## reaction Zr(N(CH3)2)* + H* → Zr* + HN(CH3)2* on Al-terminated D023-ZrAl3(110)
r2SCAN+rVV10//rev-vdW-DF2 results
remark: this method puts whole depositions too far uphill
ΔE_rxn (species adsorbed separately): 0.58 eV